We ran r2SCAN+rVV10 on polar o-ZrO2 co-doped on the cation sublattice with Sr (3.12%) and Nb (6.25%) (σ = 0, Zr29Nb2SrO64 SQS (one configuration), homogeneous P reversal through P4_2/nmc) and found that its average anion displacement relative to the cations is 0.576 angstrom and its effective anion charge averaged over the switching path is -1.98 e.
We ran G0W0 from r2SCAN + r2SCAN relaxation energies on an Au_i center in HfO4Zr [Cmmm] (remark: a lower state may be missing; spin-orbit coupling matters here, and is left out; less sure for a partly filled d or f shell; the carriers may be the host's own; the host's gap may be too narrow; not converged with the cell's size; not checked against measurements) and found that its (+/3+) charge transition level above the VBM is 1.71 eV and its (-/+) charge transition level above the VBM is 3.87 eV.